Relaxed structures from a DFT study of SiHCl2 adsorbed on Si-terminated CoSi2(111) precovered with 1.8 PF3 per nm²

They can include metastable forms and reference structures, such as a clean host or a free molecule. Learned potentials proposed many of the starting structures, and made any amorphous part.

A slab (Cl2Co36F6HP2Si73), relaxed in rev-vdW-DF2 with the first 54 atoms held:
120
Lattice="11.3475 0 0 -5.6737 9.8272 0 0 0 27.5" pbc="T T F"
Si 0 2.184 6
Si 3.783 2.184 6
Si 7.565 2.184 6
Si -1.891 5.46 6
Si 1.891 5.46 6
Si 5.674 5.46 6
Si -3.782 8.735 6
Si 0 8.735 6
Si 3.783 8.735 6
Co 1.891 1.092 6.772
Co 5.674 1.092 6.772
Co 9.456 1.092 6.772
Co 0 4.368 6.772
Co 3.783 4.368 6.772
Co 7.565 4.368 6.772
Co -1.891 7.643 6.772
Co 1.891 7.643 6.772
Co 5.674 7.643 6.772
Si 0 0 7.544
Si 3.783 0 7.544
Si 7.565 0 7.544
Si -1.891 3.276 7.544
Si 1.891 3.276 7.544
Si 5.674 3.276 7.544
Si -3.783 6.552 7.544
Si 0 6.552 7.544
Si 3.783 6.552 7.544
Si 1.891 1.092 9.088
Si 5.674 1.092 9.088
Si 9.456 1.092 9.088
Si 0 4.368 9.088
Si 3.783 4.368 9.088
Si 7.565 4.368 9.088
Si -1.891 7.643 9.088
Si 1.891 7.643 9.088
Si 5.674 7.643 9.088
Co 0 0 9.861
Co 3.783 0 9.861
Co 7.565 0 9.861
Co -1.891 3.276 9.861
Co 1.891 3.276 9.861
Co 5.674 3.276 9.861
Co -3.783 6.552 9.861
Co 0 6.552 9.861
Co 3.783 6.552 9.861
Si 0 2.184 10.633
Si 3.783 2.184 10.633
Si 7.565 2.184 10.633
Si -1.891 5.46 10.633
Si 1.891 5.46 10.633
Si 5.674 5.46 10.633
Si -3.782 8.735 10.633
Si 0 8.735 10.633
Si 3.783 8.735 10.633
Si 3.784 0.011 12.174
Si -1.885 3.296 12.179
Si 1.877 3.26 12.183
Si 5.699 3.263 12.183
Si 0.017 6.538 12.174
Si 7.559 6.542 12.175
Si 3.79 6.572 12.183
Si -5.647 9.814 12.179
Si 1.879 9.814 12.179
Co 3.787 2.199 12.935
Co 1.912 5.447 12.933
Co 5.666 5.449 12.936
Co -0.021 2.166 12.956
Co 7.598 2.168 12.955
Co -1.887 5.486 12.962
Co -3.754 8.718 12.96
Co -0.022 8.716 12.951
Co 3.791 8.764 12.956
Si 1.894 1.092 13.691
Si 5.675 1.091 13.677
Si 0.004 4.366 13.691
Si 3.785 4.368 13.734
Si 7.566 4.368 13.694
Si -1.892 7.643 13.748
Si 1.894 7.641 13.677
Si 5.676 7.641 13.695
Si 9.459 1.093 13.756
Si 3.772 2.233 15.227
Si 1.923 5.44 15.225
Si 5.631 5.444 15.224
Si -0.061 8.71 15.248
Si -0.045 2.168 15.26
Si 7.601 2.164 15.256
Si -1.901 5.522 15.26
Si -3.741 8.71 15.259
Si 3.775 8.789 15.257
Co 1.882 1.1 15.987
Co 5.666 1.095 15.964
Co -0.007 4.372 15.987
Co 7.552 4.371 15.995
Co 5.662 7.646 15.995
Co 1.88 7.651 15.963
Co 3.775 4.373 16.214
Co 9.448 1.098 16.395
Co -1.899 7.65 16.401
Si 3.777 0.121 16.648
Si 5.712 3.242 16.634
Si -1.897 3.387 16.649
Si 0.091 6.503 16.648
Si 3.763 6.617 16.633
Si 1.788 9.778 16.637
Si 1.84 3.257 16.659
Si 7.461 6.502 16.662
Si -5.591 9.782 16.651
P 9.432 1.093 18.466
Si 3.925 4.464 18.514
P -1.884 7.661 18.47
H 5.138 5.157 19.051
F 8.241 1.775 19.247
F -0.693 8.35 19.246
F 3.754 9.548 19.248
F -0.735 1.776 19.263
F -1.876 6.295 19.265
F -3.064 8.347 19.266
Cl 3.973 2.599 19.493
Cl 2.345 5.457 19.493

A slab (Cl2Co36F6HP2Si73), relaxed in rev-vdW-DF2 with the first 54 atoms held:
120
Lattice="11.3475 0 0 -5.6737 9.8272 0 0 0 27.5" pbc="T T F"
Si 0 2.184 6
Si 3.783 2.184 6
Si 7.565 2.184 6
Si -1.891 5.46 6
Si 1.891 5.46 6
Si 5.674 5.46 6
Si -3.782 8.735 6
Si 0 8.735 6
Si 3.783 8.735 6
Co 1.891 1.092 6.772
Co 5.674 1.092 6.772
Co 9.456 1.092 6.772
Co 0 4.368 6.772
Co 3.783 4.368 6.772
Co 7.565 4.368 6.772
Co -1.891 7.643 6.772
Co 1.891 7.643 6.772
Co 5.674 7.643 6.772
Si 0 0 7.544
Si 3.783 0 7.544
Si 7.565 0 7.544
Si -1.891 3.276 7.544
Si 1.891 3.276 7.544
Si 5.674 3.276 7.544
Si -3.783 6.552 7.544
Si 0 6.552 7.544
Si 3.783 6.552 7.544
Si 1.891 1.092 9.088
Si 5.674 1.092 9.088
Si 9.456 1.092 9.088
Si 0 4.368 9.088
Si 3.783 4.368 9.088
Si 7.565 4.368 9.088
Si -1.891 7.643 9.088
Si 1.891 7.643 9.088
Si 5.674 7.643 9.088
Co 0 0 9.861
Co 3.783 0 9.861
Co 7.565 0 9.861
Co -1.891 3.276 9.861
Co 1.891 3.276 9.861
Co 5.674 3.276 9.861
Co -3.783 6.552 9.861
Co 0 6.552 9.861
Co 3.783 6.552 9.861
Si 0 2.184 10.633
Si 3.783 2.184 10.633
Si 7.565 2.184 10.633
Si -1.891 5.46 10.633
Si 1.891 5.46 10.633
Si 5.674 5.46 10.633
Si -3.782 8.735 10.633
Si 0 8.735 10.633
Si 3.783 8.735 10.633
Si 0.006 0.024 12.178
Si 1.909 3.266 12.174
Si 5.68 3.294 12.184
Si 9.449 3.266 12.173
Si -3.754 6.536 12.178
Si 3.769 6.538 12.18
Si 0.005 6.563 12.174
Si -1.903 9.813 12.182
Si 1.916 9.815 12.184
Co 3.804 2.172 12.938
Co 7.557 2.173 12.937
Co 0.007 8.751 12.94
Co 0.003 2.214 12.959
Co -1.86 5.439 12.956
Co 1.871 5.443 12.956
Co 5.682 5.487 12.953
Co -3.802 8.718 12.953
Co 3.816 8.72 12.953
Si 1.895 1.091 13.682
Si 5.673 1.091 13.739
Si 9.458 1.091 13.694
Si 0.003 4.369 13.749
Si 3.788 4.366 13.684
Si 7.568 4.367 13.693
Si -1.888 7.643 13.682
Si 1.895 7.645 13.686
Si 5.673 7.642 13.752
Si 3.81 2.163 15.233
Si 7.527 2.17 15.223
Si -0.012 8.784 15.235
Si -0.007 2.248 15.255
Si -1.846 5.433 15.253
Si 1.839 5.438 15.252
Si 5.668 5.512 15.256
Si -3.843 8.71 15.253
Si 3.82 8.716 15.255
Co 1.88 1.097 15.97
Co 9.449 1.098 15.995
Co 3.779 4.373 15.976
Co 7.56 4.372 15.995
Co -1.901 7.645 15.969
Co 1.886 7.654 15.979
Co 5.667 1.099 16.207
Co -0.004 4.375 16.399
Co 5.664 7.647 16.394
Si -0.003 0.112 16.646
Si 1.984 3.224 16.645
Si 5.674 3.343 16.635
Si -3.696 6.506 16.647
Si -0.008 6.671 16.643
Si 1.94 9.81 16.638
Si 9.356 3.227 16.662
Si 3.678 6.501 16.651
Si -1.991 9.777 16.701
H 3.84 0.031 18.398
Si 5.294 0.896 18.361
P 0.006 4.38 18.463
P 5.662 7.648 18.461
F 1.196 5.068 19.248
F 0.013 3.015 19.264
F -1.174 5.066 19.265
F 5.666 6.281 19.257
F -4.495 8.333 19.251
F 4.481 8.333 19.26
Cl 4.646 2.426 19.612
Cl 0.659 9.435 19.622

A slab (Cl2Co36F6HP2Si73), relaxed in rev-vdW-DF2 with the first 54 atoms held:
120
Lattice="11.3475 0 0 -5.6737 9.8272 0 0 0 27.5" pbc="T T F"
Si 0 2.184 6
Si 3.783 2.184 6
Si 7.565 2.184 6
Si -1.891 5.46 6
Si 1.891 5.46 6
Si 5.674 5.46 6
Si -3.782 8.735 6
Si 0 8.735 6
Si 3.783 8.735 6
Co 1.891 1.092 6.772
Co 5.674 1.092 6.772
Co 9.456 1.092 6.772
Co 0 4.368 6.772
Co 3.783 4.368 6.772
Co 7.565 4.368 6.772
Co -1.891 7.643 6.772
Co 1.891 7.643 6.772
Co 5.674 7.643 6.772
Si 0 0 7.544
Si 3.783 0 7.544
Si 7.565 0 7.544
Si -1.891 3.276 7.544
Si 1.891 3.276 7.544
Si 5.674 3.276 7.544
Si -3.783 6.552 7.544
Si 0 6.552 7.544
Si 3.783 6.552 7.544
Si 1.891 1.092 9.088
Si 5.674 1.092 9.088
Si 9.456 1.092 9.088
Si 0 4.368 9.088
Si 3.783 4.368 9.088
Si 7.565 4.368 9.088
Si -1.891 7.643 9.088
Si 1.891 7.643 9.088
Si 5.674 7.643 9.088
Co 0 0 9.861
Co 3.783 0 9.861
Co 7.565 0 9.861
Co -1.891 3.276 9.861
Co 1.891 3.276 9.861
Co 5.674 3.276 9.861
Co -3.783 6.552 9.861
Co 0 6.552 9.861
Co 3.783 6.552 9.861
Si 0 2.184 10.633
Si 3.783 2.184 10.633
Si 7.565 2.184 10.633
Si -1.891 5.46 10.633
Si 1.891 5.46 10.633
Si 5.674 5.46 10.633
Si -3.782 8.735 10.633
Si 0 8.735 10.633
Si 3.783 8.735 10.633
Si 7.577 0.014 12.187
Si -1.862 3.26 12.187
Si 1.897 3.27 12.174
Si 5.667 3.26 12.185
Si -0.013 6.532 12.173
Si 3.811 6.536 12.187
Si -3.77 6.566 12.187
Si -5.658 9.824 12.169
Si -1.878 9.815 12.172
Co 1.899 5.452 12.925
Co 0.01 8.726 12.927
Co 3.805 8.735 12.911
Co 0.033 2.16 12.958
Co 3.763 2.16 12.961
Co 7.574 2.208 12.966
Co -1.911 5.437 12.974
Co 5.707 5.44 12.967
Co -3.775 8.761 12.959
Si 1.904 7.643 13.648
Si 5.678 1.085 13.682
Si 9.464 1.091 13.697
Si 0.004 4.362 13.686
Si 3.785 4.362 13.681
Si -1.887 7.64 13.687
Si 5.684 7.642 13.695
Si 1.892 1.088 13.758
Si 7.569 4.365 13.787
Si 1.879 5.497 15.223
Si 0.024 8.709 15.225
Si 3.782 8.737 15.194
Si 0.048 2.155 15.259
Si 3.726 2.154 15.256
Si 7.57 2.211 15.279
Si -1.915 5.451 15.302
Si 5.701 5.453 15.279
Si -3.785 8.795 15.26
Co 1.92 7.664 15.934
Co 5.669 1.094 15.973
Co 9.463 1.1 16.002
Co -0.002 4.362 15.971
Co 3.779 4.37 15.973
Co -1.902 7.652 15.974
Co 5.682 7.651 15.999
Co 1.89 1.096 16.398
Co 7.551 4.363 16.398
Si 5.569 3.22 16.624
Si 1.885 3.391 16.641
Si 3.779 6.565 16.636
Si -1.798 9.773 16.645
Si 1.894 9.825 16.634
Si -1.806 3.235 16.655
Si 0.015 6.566 16.715
Si -3.78 6.655 16.657
Si 5.574 9.775 16.682
P 1.909 1.11 18.468
P 7.459 4.313 18.466
Si 0.353 6.764 19.043
F 3.105 1.8 19.239
F 7.434 2.927 19.227
F 6.247 4.985 19.229
F 0.735 1.8 19.271
F -2.737 4.977 19.325
F -3.755 9.575 19.271
Cl 2.113 5.825 19.628
Cl 0.474 8.759 19.62
H -0.713 6.172 19.887

A slab (Cl2Co36F6HP2Si73), relaxed in rev-vdW-DF2 with the first 54 atoms held:
120
Lattice="11.3475 0 0 -5.6737 9.8272 0 0 0 27.5" pbc="T T F"
Si 0 2.184 6
Si 3.783 2.184 6
Si 7.565 2.184 6
Si -1.891 5.46 6
Si 1.891 5.46 6
Si 5.674 5.46 6
Si -3.782 8.735 6
Si 0 8.735 6
Si 3.783 8.735 6
Co 1.891 1.092 6.772
Co 5.674 1.092 6.772
Co 9.456 1.092 6.772
Co 0 4.368 6.772
Co 3.783 4.368 6.772
Co 7.565 4.368 6.772
Co -1.891 7.643 6.772
Co 1.891 7.643 6.772
Co 5.674 7.643 6.772
Si 0 0 7.544
Si 3.783 0 7.544
Si 7.565 0 7.544
Si -1.891 3.276 7.544
Si 1.891 3.276 7.544
Si 5.674 3.276 7.544
Si -3.783 6.552 7.544
Si 0 6.552 7.544
Si 3.783 6.552 7.544
Si 1.891 1.092 9.088
Si 5.674 1.092 9.088
Si 9.456 1.092 9.088
Si 0 4.368 9.088
Si 3.783 4.368 9.088
Si 7.565 4.368 9.088
Si -1.891 7.643 9.088
Si 1.891 7.643 9.088
Si 5.674 7.643 9.088
Co 0 0 9.861
Co 3.783 0 9.861
Co 7.565 0 9.861
Co -1.891 3.276 9.861
Co 1.891 3.276 9.861
Co 5.674 3.276 9.861
Co -3.783 6.552 9.861
Co 0 6.552 9.861
Co 3.783 6.552 9.861
Si 0 2.184 10.633
Si 3.783 2.184 10.633
Si 7.565 2.184 10.633
Si -1.891 5.46 10.633
Si 1.891 5.46 10.633
Si 5.674 5.46 10.633
Si -3.782 8.735 10.633
Si 0 8.735 10.633
Si 3.783 8.735 10.633
Si -1.869 3.256 12.181
Si 1.892 3.29 12.18
Si 5.66 3.272 12.188
Si -3.786 6.578 12.184
Si -0.001 6.554 12.163
Si 3.789 6.554 12.168
Si -1.888 9.805 12.188
Si 1.914 9.816 12.177
Si 5.656 9.807 12.181
Co 7.574 2.175 12.914
Co -1.892 5.455 12.898
Co 1.887 5.49 12.945
Co 5.675 5.48 12.937
Co 0.031 8.723 12.949
Co 0.028 2.161 12.957
Co 3.758 2.161 12.956
Co 3.783 8.704 13.006
Co -3.808 8.754 13.007
Si 5.677 1.091 13.683
Si 9.46 1.088 13.703
Si -0.004 4.364 13.672
Si 3.777 4.372 13.663
Si 7.562 4.368 13.667
Si -1.889 7.638 13.665
Si 1.891 7.645 13.747
Si 1.886 1.092 13.782
Si 5.672 7.635 13.792
Si 7.565 2.212 15.197
Si -1.912 5.435 15.171
Si 1.849 5.519 15.23
Si 5.68 5.457 15.232
Si 0.046 8.717 15.242
Si 0.014 2.182 15.263
Si 3.751 2.175 15.263
Si 3.749 8.703 15.309
Si -3.811 8.752 15.325
Co 3.757 4.379 15.94
Co -1.893 7.651 15.94
Co 5.666 1.1 15.984
Co 9.458 1.089 16.008
Co -0.02 4.368 15.971
Co 7.553 4.376 15.978
Co 5.675 7.611 16.303
Co 1.885 1.105 16.41
Co 1.87 7.649 16.407
Si 5.667 3.287 16.638
Si 1.876 3.408 16.621
Si -0.129 6.488 16.638
Si -1.807 9.775 16.633
Si 11.26 0.005 16.683
Si 7.552 0.129 16.662
Si 9.432 3.29 16.67
Si -3.686 6.507 16.684
Si 3.779 6.463 16.652
P 1.986 1.28 18.469
Si 5.788 7.328 18.546
P 1.689 7.7 18.464
F 3.17 2.076 19.153
Cl -3.544 6.741 19.205
F 0.47 8.433 19.157
F 0.798 1.948 19.273
F 1.597 6.359 19.296
F 2.828 8.388 19.329
F -3.568 9.811 19.37
Cl 4.751 5.725 19.452
H 5.526 8.438 19.499

A slab (Co36F6P2Si72), relaxed in rev-vdW-DF2 with the first 54 atoms held:
116
Lattice="11.3475 0 0 -5.6737 9.8272 0 0 0 27.5" pbc="T T F"
Si 0 2.184 6
Si 3.783 2.184 6
Si 7.565 2.184 6
Si -1.891 5.46 6
Si 1.891 5.46 6
Si 5.674 5.46 6
Si -3.782 8.735 6
Si 0 8.735 6
Si 3.783 8.735 6
Co 1.891 1.092 6.772
Co 5.674 1.092 6.772
Co 9.456 1.092 6.772
Co 0 4.368 6.772
Co 3.783 4.368 6.772
Co 7.565 4.368 6.772
Co -1.891 7.643 6.772
Co 1.891 7.643 6.772
Co 5.674 7.643 6.772
Si 0 0 7.544
Si 3.783 0 7.544
Si 7.565 0 7.544
Si -1.891 3.276 7.544
Si 1.891 3.276 7.544
Si 5.674 3.276 7.544
Si -3.783 6.552 7.544
Si 0 6.552 7.544
Si 3.783 6.552 7.544
Si 1.891 1.092 9.088
Si 5.674 1.092 9.088
Si 9.456 1.092 9.088
Si 0 4.368 9.088
Si 3.783 4.368 9.088
Si 7.565 4.368 9.088
Si -1.891 7.643 9.088
Si 1.891 7.643 9.088
Si 5.674 7.643 9.088
Co 0 0 9.861
Co 3.783 0 9.861
Co 7.565 0 9.861
Co -1.891 3.276 9.861
Co 1.891 3.276 9.861
Co 5.674 3.276 9.861
Co -3.783 6.552 9.861
Co 0 6.552 9.861
Co 3.783 6.552 9.861
Si 0 2.184 10.633
Si 3.783 2.184 10.633
Si 7.565 2.184 10.633
Si -1.891 5.46 10.633
Si 1.891 5.46 10.633
Si 5.674 5.46 10.633
Si -3.782 8.735 10.633
Si 0 8.735 10.633
Si 3.783 8.735 10.633
Si -1.88 3.29 12.186
Si 1.883 3.255 12.187
Si 5.706 3.257 12.188
Si -3.77 6.545 12.174
Si 0.014 6.543 12.174
Si 3.796 6.569 12.187
Si -5.643 9.809 12.186
Si -1.88 9.82 12.174
Si 1.884 9.81 12.186
Co 3.795 2.176 12.917
Co 1.905 5.452 12.916
Co 5.686 5.452 12.916
Co -0.017 2.161 12.962
Co 7.603 2.162 12.962
Co -1.879 5.484 12.962
Co -3.746 8.714 12.961
Co -0.015 8.713 12.962
Co 3.794 8.762 12.962
Si 1.9 1.087 13.695
Si 5.68 1.086 13.694
Si 0.009 4.364 13.694
Si 3.79 4.363 13.681
Si 7.573 4.365 13.694
Si 1.898 7.637 13.694
Si 5.683 7.638 13.695
Si 9.463 1.088 13.789
Si -1.886 7.64 13.762
Si 3.783 2.211 15.206
Si 1.915 5.446 15.205
Si 5.65 5.446 15.205
Si -0.019 2.174 15.275
Si 7.584 2.172 15.274
Si -1.892 5.519 15.264
Si -3.732 8.706 15.263
Si -0.052 8.707 15.264
Si 3.781 8.757 15.275
Co 1.89 1.093 15.992
Co 5.673 1.093 15.991
Co -0.002 4.37 15.99
Co 3.781 4.369 15.999
Co 7.564 4.368 15.991
Co 1.888 7.645 15.99
Co 5.672 7.644 15.992
Co 9.454 1.093 16.392
Co -1.894 7.645 16.391
Si -1.893 3.384 16.645
Si -5.586 9.777 16.646
Si 1.797 9.775 16.645
Si 3.78 0.119 16.668
Si 1.895 3.283 16.672
Si 5.662 3.282 16.674
Si 0.098 6.495 16.668
Si 3.778 6.545 16.672
Si 7.46 6.494 16.667
P 9.45 1.096 18.461
P -1.899 7.645 18.46
F -0.713 1.78 19.254
F 8.265 1.78 19.254
F -1.899 6.277 19.255
F -3.084 8.328 19.256
F -0.715 8.328 19.258
F 3.776 9.555 19.254
